Computed values

With optB88-vdW, we obtain for CoNi$_{2}$Mn (No. 10) a magnetic moment of 1.2 μB/atom. With PBEsol, we obtain for ZrVH$_{3}$ (No. 63) (in the unit cell of ZrCoH$_{3}$) a mean nearest-neighbor separation of 1.791 Å and an average V-site bond length (4 nearest neighbors) of 1.746 Å.